Q: What does rSCAN give for VMnAl2 (F-43m)?
A: The computed minimum direct energy gap is 0.608 eV.